Formula & Space group & System & Method & Remark & Result \\
\hline
intermetallic Cu$_{4}$ZnAl$_{3}$ & Pmma, No. 51 & neutral antisite zinc on the copper sublattice (site 2 of 2), calculated in a cell of 32 atoms & DFT-r2SCAN & - & average outward displacement of the defect's nearest neighbors 0.024 Å; displacement d$_{max}$ of the most displaced host atom 0.120 Å \\
intermetallic NiCu$_{3}$Ag$_{3}$Zn & Amm2, No. 38 & - & DFT-HSE06 & - & theoretical energy gap 0.00 eV \\
tungsten dioxydifluoride (WO$_{2}$F$_{2}$) & Cc, No. 9 & - & DFT-HSE06 & - & theoretical direct band gap 4.485 eV \\
Cl3 K2 Rb1 & Immm, No. 71 & - & DFT-r2SCAN & - & E$_{f}$ -2.22 eV per atom \\
intermetallic RuCoNi$_{2}$ & R-3m, No. 166 & - & DFT-PBEsol & - & longitudinal wave velocity of the polycrystalline aggregate 6.386 km s⁻¹; speed of sound (shear waves, polycrystal) 3.448 km s⁻¹; Debye characteristic temperature from elastic data 510.1 K \\
Rb$_{2}$NaMnO$_{4}$ (rubidium sodium manganese oxide) & P2$_{1}$/m, No. 11 & rhenium atom occupying a manganese lattice site, 1 in every 4 substituted & DFT-HSE06 & - & theoretical maximum gap around the Fermi energy 2.362 eV; theoretical energy gap between occupied and unoccupied states 2.362 eV; net spin magnetisation per cell 6 Bohr magnetons; maximum spin magnetic moment on a single atom 1.641 Bohr magnetons \\
TiPt4Ni3Si8 & Pm & Ru substituting for Pt (site 2 of 4), 1 in 8 & DFT-r2SCAN & - & electronic DOS in a window of about ±0.4 eV centered on the Fermi energy 0.373 states/eV per atom \\
intermetallic Mg$_{4}$Pd$_{5}$Bi$_{4}$ & R3m, No. 160 & - & optB86b-vdW & doubtful: it includes the strain energy of another functional's geometry & E$_{f}$ -0.46 eV per atom \\
TaMoTe$_{4}$ (tantalum molybdenum telluride) & - & antimony atom occupying a tellurium lattice site (site 2 of 4) in a sheet, 1 in every 24 substituted & DFT-HSE06 & doubtful & WF 5.12 eV \\
ordered MgS$_{0.5}$Se$_{0.5}$ (100) & Pmmn, No. 59 & 9.4 Å thick film & DFT (LDA) & doubtful: it includes the strain energy of another functional's geometry & surface energy σ 1.15 J/m^2 \\
BaIrNiAs2 & I-4m2 & (100) surface, 4.0 Å film & MACE-MPA-0 (machine-learned potential) & - & surface energy σ 0.61 J/m^2 \\
SnGe$_{2}$C$_{2}$Si$_{7}$ & Cm, No. 8 & - & PET-OMat-S (machine-learned potential) & - & average volume per atom 17.9 Å3/atom \\
intermetallic Zr$_{2}$PdAl$_{2}$ (100) & P4/mbm, No. 127 & 12.9 Å thick film & DFT-r2SCAN & - & mean distance to the closest neighbouring atom 2.623 Å; slab thickness between the outermost nuclei 11.79 Å; shortest nearest-neighbor distance 2.452 Å \\
ZrNb3C3 & R3m & neutral Nb vacancy (site 3 of 3), 28-atom cell & DFT-PBEsol & - & electronic DOS in a window of about ±0.4 eV centered on the Fermi energy 0.516 states/eV per atom \\
PdPtNi2Ge2 & P4mm & Si substituting for Ge (next to 4 Ni, 1 Pd and 4 Pt), 1 in 8 & optB88-vdW & - & electronic DOS in a window of about ±0.4 eV centered on the Fermi energy 0.246 states/eV per atom \\
MgCd$_{2}$Se$_{3}$ (magnesium cadmium selenide) & P-3m1, No. 164 & - & DFT-r2SCAN & - & average volume per atom 22.2 Å3/atom \\
WMo$_{2}$CrN$_{4}$ (tungsten molybdenum chromium nitride) & P3m1, No. 156 & titanium atom occupying a chromium lattice site (site 2 of 2), Ti doping level: 16.7% & DFT-r2SCAN & - & unit-cell edge length a 2.819 Å; cell parameter along the c axis 22.36 Å; average distance from the dopant site to its 6 nearest neighbors 2.101 Å; relative change in mean atomic volume 0.624 % \\
In3GaAs4 & P3m1 & Sn substituting for Ga, 1 in 4 & DFT-r2SCAN & doubtful & net spin magnetisation per cell 0.444 Bohr magnetons; maximum spin magnetic moment on a single atom 0.069 Bohr magnetons \\
CuAgCdGeS$_{2}$Se$_{2}$ & C2, No. 5 & - & DFT-HSE06 & - & average volume per atom 23.2 Å3/atom \\
intermetallic Zr$_{2}$TiZn$_{3}$ & P4/mmm, No. 123 & - & DFT-r2SCAN & - & electronic DOS in a window of about ±0.2 eV centered on the Fermi energy 0.303 states/eV per atom \\
1T-vanadium(IV) selenide & P-3m1, No. 164 & - & r²SCAN+D3(BJ) & - & electronic DOS in a window of about ±0.4 eV centered on the Fermi energy 0.581 states/eV per atom; spin polarization near E$_{F}$ 78.23 %; maximum spin magnetic moment on a single atom 1.300 Bohr magnetons \\
Ca4Rh2Zn3 & C2/m & (100) surface, 14.5 Å film & DFT-PBEsol & - & WF 2.50 eV \\
Si$_{3}$C & P-1, No. 2 & magnesium atom occupying a silicon lattice site (site 5 of 6), 1 in every 24 substituted & DFT-r2SCAN & - & electronic DOS in a window of about ±0.4 eV centered on the Fermi energy 0.139 states/eV per atom \\
Zr$_{2}$N$_{2}$O (010) & C2/m, No. 12 & 8.5 Å thick film & DFT-HSE06 & - & mean distance to the closest neighbouring atom 2.056 Å; slab thickness between the outermost nuclei 6.763 Å; shortest nearest-neighbor distance 2.009 Å \\
Sr$_{3}$Sn$_{2}$O$_{7}$ (strontium tin oxide) & Cmcm, No. 63 & manganese atom occupying a tin lattice site, 1 in every 8 substituted & DFT-r2SCAN & - & net spin magnetisation per cell 3 Bohr magnetons; maximum spin magnetic moment on a single atom 2.657 Bohr magnetons \\
ordered Zr$_{0.25}$Ti$_{0.75}$Se$_{2}$ & R-3m, No. 166 & two-dimensional structure, 1-layer & r²SCAN+D3(BJ) & - & cleavage energy E$_{cl}$ 0.36 J/m^2 \\
BaIrNiCu & R3m & Ag substituting for Ir, 1 in 8 & r²SCAN+rVV10 & - & electronic DOS in a window of about ±0.4 eV centered on the Fermi energy 0.682 states/eV per atom \\
MgCu2In & Fm-3m & (110) surface, 8.9 Å film & DFT-r2SCAN & - & surface energy σ 0.89 J/m^2 \\
ScPtGe (scandium platinum germanide) & Pnma, No. 62 & (001) facet, 3.7 Å thick film & r²SCAN+SOC & - & WF 3.21 eV \\
intermetallic CrPd$_{4}$Au$_{4}$ (110) & I4/mmm, No. 139 & 11.9 Å thick film & HSEsol & not the ground state & total magnetic moment per atom 0.44 μB per atom \\
Fr$_{2}$ZnTe$_{2}$ (francium zinc telluride) & C2/c, No. 15 & iodine atom occupying a tellurium lattice site, 1 in every 12 substituted & N12 & doubtful & substitution energy E$_{sub}$ 0.51 eV \\
ordered BaSe$_{0.5}$Te$_{0.5}$ (110) & P4/mmm, No. 123 & 13.5 Å thick film & DFT-HSE06 & - & mean distance to the closest neighbouring atom 3.333 Å; slab thickness between the outermost nuclei 10.60 Å; shortest nearest-neighbor distance 3.216 Å \\